Simulation summary

compound & space group & system & method & remark & isotropic ⁹¹Zr hyperfine coupling a [MHz] \\
\hline
monoclinic ZrO2 & P21/c & N on O's site next to interstitial H, charge -1, spin 1/2, on the O site with 3 Zr at a mean 2.09 Å, about C1 symmetry, nucleus: Zr with 7 O at 2.03 to 2.28 Å, 3.35 Å from the atom with the most spin & HSE & hardly checked against measurements for such a metal; this charge is never the stable one; much of the isotropic part may be the PAW potential's error; the isotropic part is numerically unsure by about 3 MHz; the orbital term is left out, and may be large; the isotropic part lacks core polarization & 10.7 \\
ZrHfO$_{4}$ & Pc, monoclinic & titanium-on-hafnium substitution, polar orthorhombic phase, Hf and Zr in alternate (001) planes, charge +1, spin 1/2, about C1 symmetry, nucleus: Zr with 7 O at 2.03 to 2.29 Å, 2.29 Å from the atom with the most spin & HSE & hardly checked against measurements for such a metal; a lower, rearranged state exists; the isotropic part is numerically unsure by about 3 MHz; the isotropic part lacks core polarization & 4.19 \\